First-principles data

LuYAl6 (space group P4/mmm, tetragonal) / DFT-r2SCAN / ΔEf -0.4 eV atom⁻¹
InGa3N4 (space group Pmn21), (210) surface / DFT-r2SCAN / specific surface energy 1.7 J/m²
InSi2P (space group P21/m) / DD-r²SCANH with spin-orbit coupling / calculated electronic band gap 1.3 eV
Ba6Ga2O3N4 (space group P-1, triclinic) / DFT-r2SCAN / mass density 5.71 g cm⁻³ / formation energy ΔEcp relative to the most competing phases 116 meV/atom / cohesive energy 4.44 eV atom⁻¹
IrZnIn2 (space group P42/mnm), temperature: 300 / Boltzmann equation in r²SCAN / orientation-averaged phonon thermal conductivity at 300 K from r²SCAN Boltzmann transport calculations 3.80 W/m-K / minimum principal component of κph(300 K) from the BTE at the r²SCAN level 3.74 W/m-K / κL,max/κL,min at 300 K (r2SCAN, BTE) 1.02 / r2SCAN BTE mode-averaged phonon linewidth normalized by frequency at 300 K 1.38 % / relative coherence contribution to the lattice thermal conductivity at 300 K (BTE, r2SCAN) 4.35 %
inverse perovskite Sc3AlC / DFT-r2SCAN / shear modulus μ 91 GPa / elastic modulus 212 GPa
(210) spinel MnIn2O4 surface / r²SCAN+U / specific surface energy 1.4 J/m²
Ag3Ru4Te8SeCl (space group Pm, monoclinic) / DFT-r2SCAN / mass density 7.93 g cm⁻³ / formation energy ΔEcp relative to the most competing phases 90 meV/atom / cohesive energy 3.58 eV atom⁻¹ / N(EF) 0.07 per eV per atom
LiHf2N3 (space group Immm, orthorhombic) / DFT-r2SCAN / magnetic moment 0.0 μB/atom
Na3PO4 (space group Pmn2_1, orthorhombic) / DFT-PBEsol / maximum longitudinal piezoelectric constant e33 0.58 C/m² / piezoelectric charge coefficient d33 along the direction of its maximum 11.6 pC/N / g33,max 212.8 mV m/N / maximum shear piezoelectric coefficient 17.1 pC/N / dh 0.2 pC/N / highest piezoelectric coupling k² for thickness-longitudinal vibration 8.1 %
Ga7N6 (space group P3m1, trigonal) / r²SCAN, from the optical spectrum / plasma frequency of the conduction electrons 2.52 eV
ScTaCN (space group P4/nmm, tetragonal), spin-orbit: if heavy / the Boltzmann equation for a metal (r²SCAN, scaled by Ziman's formula, with PBEsol's spin-orbit correction) / phonon-limited resistivity at 77 K from the Ziman formula (r2SCAN, including any spin-orbit correction) 3.90 uOhm cm